Computed values

According to DFT (r2SCAN), Ca₂PtZn₂ (C2/c) has a principal component of the electric field gradient at the platinum site of 3.33 ×10²¹ V/m² and a Pt quadrupolar asymmetry parameter η_Q of 0.93.
According to DFT (r2SCAN), gold-197 Mössbauer spectra of LaAuO₂ (Immm) has an Au quadrupole splitting of -4.67 mm/s, a principal component of the electric field gradient at the gold site of -42.0 ×10²¹ V/m² and an Au quadrupolar asymmetry parameter η_Q of 0.55.
According to DFT (r2SCAN), CaNiPtGe₂ (I4̄m2) has a principal component of the electric field gradient at the platinum site of -0.56 ×10²¹ V/m², a Pt quadrupolar asymmetry parameter η_Q of 0.00 and a Ge quadrupolar asymmetry parameter η_Q of 0.14.
At the HSE06 + SOC level, Al0.0625Ga0.9375N/In0.1875Al0.8125N on GaN(0001) (remark: this method failed a lab check: barrier for holes) shows a band offset VBM(Al₀.₀₆₂₅Ga₀.₉₃₇₅N) − VBM(In₀.₁₈₇₅Al₀.₈₁₂₅N) of 0.330 eV.